formula & symmetry & case & theory & remark & formation energy with Fermi level in mid gap [eV] \\
\hline
AgInSeS & Cc, no. 9 & substitutional tin impurity at the indium site, in the growth that favours it most & r²SCAN+rVV10 with HSE06 band edges & further charges may be stable & 0.28 \\